Simulation summary

Crystal, Symmetry, Method, Remark, Result, observed
beryllium sulfide BeS, "P63mc, #186", rev-vdW-DF2, -, formation energy per atom -1.17 eV/atom, BeS (F-43m): formation enthalpy -238 kJ/mol (298 K)
AlGe2HTe, "P3m1, #156", r²SCAN+rVV10, or more, hole effective mass in the heaviest direction 50 m₀, -